We ran r2SCAN on Au2SnSb2 [C2/m] and found that its N(E) within ~0.4 eV of E<sub>F</sub> is 0.444 states/eV per atom. When VCuRh<sub>2</sub> [Fm-3m] (on the lattice of Rh2CuPb) is calculated with r2SCAN-L, the calculated bandgap energy is 0.00 eV. When LiGaSSe [I212121] (-2% biaxial strain in the (010) plane) is calculated with HSE06, the strain component in the direction normal to (010) is 1.918 %. When Al<sub>2</sub>GaSb<sub>3</sub> [C222<sub>1</sub>] is calculated with LDA (remark: doubtful: it includes the strain energy of another functional's geometry), the ΔE<sub>f</sub> is -0.14 eV atom⁻¹. We ran HSE12 on GaB<sub>2</sub>NAs<sub>2</sub> [P3m1] and found that its average volume per atom is 13.0 Å3/atom. When Os<sub>3</sub>V<sub>2</sub> [I4/mmm] is calculated with r2SCAN, the lowest optical phonon frequency at Γ (imaginary shown as negative) is 65.16 cm^-1. We ran HSE06 on ordered Zn<sub>0.75</sub>Hg<sub>0.25</sub>Se [Amm2] (remark: doubtful: it includes the strain energy of another functional's geometry) and found that its excess enthalpy over a mechanical mixture of P42/mnm HgSe and P42/mnm ZnSe is 16.98 meV atom⁻¹. When AgMgBO3 [P-1] is calculated with r2SCAN, the ΔE<sub>f</sub> is -2.12 eV atom⁻¹. When T′-CuLa<sub>2</sub>O<sub>4</sub> [I4/mmm] (+1% biaxial strain in the (001) plane) is calculated with r2SCAN, the basal-plane ρ<sub>e</sub>-ph at 300 K is 25.96 μΩ-cm, the electron-phonon coupling parameter is 0.219 and the electronic mean free path ℓ at 300 K is 10.35 nm. When V<sub>3</sub>HfB<sub>8</sub> [P6/mmm] is calculated with HSE06, the calculated bandgap energy is 0.00 eV. We ran r2SCAN on CdLaSi [P6<sub>3</sub>/mmc] and found that its N(E) within ~0.2 eV of E<sub>F</sub> is 0.703 states/eV per atom, its G<sub>H</sub> is 47.40 GPa, its polycrystalline Young's modulus (Hill) is 116.4 GPa, its single-crystal elastic constant C11 is 155.3 GPa, its single-crystal elastic constant C12 is 50.51 GPa and its single-crystal elastic constant C13 is 40.20 GPa. When AuPt<sub>2</sub>Hf [I4/mmm] (-0.5% biaxial strain in the (001) plane) is calculated with HSE06, the calculated bandgap energy is 0.00 eV. We ran RPA@r2SCAN on Cu3RhAl4 [Im-3m] (remark: doubtful: the cell and its end members may not have kept one structure) and found that its excess enthalpy over a mechanical mixture of Pm-3m RhAl and Pm-3m CuAl is -49.73 meV atom⁻¹. We ran PET-OMat-S (machine-learned potential) on GaCoBa<sub>2</sub> [R3m] (+0.5% uniaxial strain along [11-20]) and found that its average volume per atom is 36.3 Å3/atom. We ran rev-vdW-DF2 on PtPbS<sub>2</sub>Se<sub>2</sub> [Imm2] and found that its calculated bandgap energy is 0.00 eV. When Cd3Zn3S2Se4 [P3m1] (+1.6% uniaxial strain along [1-100]) is calculated with PBEsol, the lowest optical phonon frequency at Γ (imaginary shown as negative) is 24.46 cm^-1. When WB4 [P63/mmc] is calculated with r2SCAN, the N(E) within ~0.2 eV of E<sub>F</sub> is 0.098 states/eV per atom. We ran LDA on ZrCoNiZn [F-43m] and found that its average volume per atom is 13.0 Å3/atom. We ran rSCAN on IrKSe<sub>2</sub> [R3m] (remark: doubtful: it includes the strain energy of another functional's geometry) and found that its ΔE<sub>f</sub> is -0.75 eV atom⁻¹. When SrYInSnO6 [R3] is calculated with PBEsol, the G<sub>H</sub> is 54.97 GPa, the polycrystalline Young's modulus (Hill) is 145.5 GPa, the single-crystal elastic constant C11 is 236.2 GPa, the single-crystal elastic constant C12 is 118.4 GPa and the single-crystal elastic constant C13 is 92.35 GPa. We ran vdW-DF2 on HgSn<sub>3</sub>Pb<sub>2</sub>Se<sub>6</sub> [Cm] and found that its ΔE<sub>f</sub> is -0.44 eV atom⁻¹. We ran HSE06 on GdKTe<sub>2</sub> [R-3m] and found that its lowest optical phonon frequency at Γ (imaginary shown as negative) is 84.67 cm^-1. We ran HSE06 on ordered SrBr<sub>1.5</sub>Cl<sub>0.5</sub> [P-4m2] and found that its calculated bandgap energy is 5.29 eV. When NiPtBaAs<sub>2</sub> [I-4m2] is calculated with HSEsol+SOC, the N(E) within ~0.2 eV of E<sub>F</sub> is 0.506 states/eV per atom. When beta-PtO<sub>2</sub> [Pnnm] (-3% uniaxial strain along [001]) is calculated with WC, the average volume per atom is 10.5 Å3/atom. We ran HSE06 on InLa<sub>3</sub>Mg<sub>2</sub> [Cmmm] and found that its N(E) within ~0.2 eV of E<sub>F</sub> is 0.838 states/eV per atom. When AlCdCuS<sub>3</sub> [Cm] (-2% biaxial strain in the (001) plane) is calculated with HSE06, the maximum distance from Cd to its first-shell neighbors is 2.577 Å and the strain component in the direction normal to (001) is 2.184 %. We ran PBEsol on IrRuZrSi<sub>2</sub> [I-4m2] (on the lattice of ZrRuCoSi2) and found that its electrical resistivity at 300 K is 15.8 μΩ-cm. We ran HSE06 on TaTl<sub>3</sub>S<sub>4</sub> [I-43m] and found that its lowest optical phonon frequency at Γ (imaginary shown as negative) is 21.93 cm^-1. When Ta2Al (P42/mnm) is measured, the formation enthalpy is -34.2 kJ/mol (298 K, Knudsen effusion mass spectrometry). When Ta2Al [P63/mmc] is calculated with RPA@r2SCAN, the ΔE<sub>f</sub> is -0.12 eV atom⁻¹. We ran PBEsol on cubic Laves phase Pd<sub>2</sub>Sr and found that its N(E) within ~0.2 eV of E<sub>F</sub> is 0.487 states/eV per atom, its direction-averaged Drude plasma frequency is 3.005 eV and its ⟨ρλ⟩ (orientational average) is 22.76 10⁻¹⁶ Ω m². When P<sub>4</sub>S<sub>5</sub> [P2<sub>1</sub>] is calculated with r2SCAN+D3(BJ) (remark: without LO-TO splitting), the highest Γ-point phonon frequency is 681 cm^-1.